ordered Hf0.75Ti0.25C in Cmmm by LAK → density of states within about 0.2 eV of the Fermi level 0.115 states/eV per atom
MgCu4O5 in R3m by DFT (PBE) → density of states within about 0.2 eV of the Fermi level 1.000 states/eV per atom, spin polarisation near the Fermi level -12.41 %, largest spin moment on one atom 0.270 μB